{"formula": "BaSr2Sb2", "sg": "#164", "xc": "r2SCAN+rVV10", "remark": "without LO-TO splitting", "top zone-centre optical mode [cm^-1]": 138}
{"formula": "MnSeO4", "sg": "Cmcm", "case": "at 600 K", "xc": "r2SCAN+U", "heat-carrier mean free path (median) [nm]": 7.3, "v_median of heat-carrying phonons [km s⁻¹]": 2.5, "median phonon lifetime (heat-carrying modes) [ps]": 2.8}
{"formula": "AgBiSnS4", "sg": "#74", "xc": "r2SCAN+rVV10", "theoretical bandgap energy [eV]": 0.38}
{"formula": "NdNbO4", "sg": "#15", "xc": "DFT-r2SCAN", "Nd-projected ⟨ωph⟩ [cm^-1]": 143, "Nb-projected ⟨ωph⟩ [cm^-1]": 263, "O-projected ⟨ωph⟩ [cm^-1]": 428}
{"formula": "Rb4ZnSb2", "sg": "#166", "xc": "r2SCAN+rVV10", "gravimetric heat capacity at constant volume (298 K) [J g⁻¹ K⁻¹]": 0.264}
{"formula": "SrYCuTe2Se", "sg": "#63", "case": "CB electrons", "xc": "r2SCAN+SOC", "remark": "The undoped crystal's own electrons and holes change the coefficient by 10 μV/K or more up to 10¹⁸ per cm³ at 900 K, and the second set's often at heavier doping and lower temperature too. Those values hang on the gap, and on giving electrons and holes the same relaxation time. r2SCAN usually makes a gap too narrow. HSE06 gives these bands a gap of 1.10 eV", "Seebeck coefficient α for a doping density of 1e+18/cm³ at 300 K [μV/K]": -417, "Seebeck coefficient α for a doping density of 1e+19/cm³ at 300 K [μV/K]": -225, "Seebeck coefficient α for a doping density of 1e+20/cm³ at 300 K [μV/K]": -76}
{"formula": "KTl4I5", "sg": "#71", "xc": "r2SCAN+rVV10", "ω_max [cm^-1]": 129, "zone-center wavenumber νLO of the highest longitudinal mode [cm^-1]": 129, "⟨ωph⟩ [cm^-1]": 55, "Debye characteristic temperature from the first moment of the phonon spectrum [K]": 106, "widest gap in the phonon density of states [cm^-1]": 22, "ZPVE [meV/atom]": 10.2}
{"formula": "YHf2N3", "sg": "#164", "xc": "PBEsol+SOC", "median phonon energy weighted by contribution to the resistivity at 77 K [meV]": 18}